[r²SCAN] Y3ZnIn2 in P4/mmm, (111) surface: surface energy = 1.14 J/m2
[r²SCAN] LaCoAs2 in P4/nmm, (100) surface: surface energy = 1.02 J/m2
[r²SCAN+rVV10] (101) ordered ZnGe0.5Si0.5P2 surface in I-4: surface energy = 1.15 J/m2
[r²SCAN+U] (100) TiNi2O4 surface in Fd-3m (remark: may be polar): surface energy = 2.22 J/m2
[r²SCAN] (20-21) Ti2GeN surface in P63/mmc: surface energy = 1.63 J/m2
[r²SCAN+U] orthorhombic YFeO3 in Pnma, (120) surface: surface energy = 1.54 J/m2
[r²SCAN+D4] (110) C15 BiAu2 surface: surface energy = 0.90 J/m2
[r²SCAN] CaPd3Si2 in C2/m, (201) surface: surface energy = 1.33 J/m2
[r²SCAN] Ca2Pt6Si3 in P-62m, (31-40) surface: surface energy = 1.34 J/m2
[r²SCAN+U] MnSnF4 in P-1, (001) surface: surface energy = 0.17 J/m2
[r²SCAN] (130) Ba5Ru2O11 surface in C2/c: surface energy = 0.79 J/m2
[r²SCAN] (001) Ag2SiS3 surface in P21/c (remark: may be polar): surface energy = 0.65 J/m2
[r²SCAN+rVV10] (010) Sn3Se4 surface in Cmmm: surface energy = 0.28 J/m2
[r²SCAN] (211) cubic VBaO3 surface: surface energy = 0.52 J/m2
[r²SCAN] (210) HgSc3N surface in Pm-3m: surface energy = 1.93 J/m2
[r²SCAN] (105) Co7Fe3 surface in P4/mmm: surface energy = 2.61 J/m2
[r²SCAN] (213) Zr9S2 surface in I41/amd: surface energy = 1.70 J/m2
[PBEsol] (0001) Pt2Si3 surface in P63/mmc: surface energy = 1.35 J/m2
[r²SCAN] (111) thortveitite-type Sc2Ge2O7 surface: surface energy = 1.13 J/m2
[r²SCAN] (11-24) BaAlBO3F2 surface in P-62c: surface energy = 0.80 J/m2
[r²SCAN] (112) Cu5S4 surface in I-42m: surface energy = 0.47 J/m2
[r²SCAN] (100) rocksalt ScSe surface in Fm-3m: surface energy = 0.44 J/m2
[r²SCAN+rVV10] InGeTe3 in R-3, (0001) surface: surface energy = 0.14 J/m2
[r²SCAN] (001) Ag3Ti surface in P4/nmm: surface energy = 0.96 J/m2
[r²SCAN] Sc2Co in I4/mcm, (321) surface: surface energy = 1.31 J/m2
[r²SCAN] (021) MoLaO4 surface in C2/c: surface energy = 0.85 J/m2
[r²SCAN+rVV10] KCuSe2 in Pmmm, (010) surface: surface energy = 0.36 J/m2
[r²SCAN] (11-20) AuSrBaN surface in R3m: surface energy = 0.61 J/m2
[r²SCAN] (031) IrV2B2 surface in Pnnm: surface energy = 3.00 J/m2
[r²SCAN] (110) Pd3Th surface in Pm-3m: surface energy = 1.39 J/m2
[r²SCAN] (114) AuRh3Mg4 surface in I4/mmm: surface energy = 1.56 J/m2
[r²SCAN] (110) Zn3CuRh2 surface in Cmmm: surface energy = 1.83 J/m2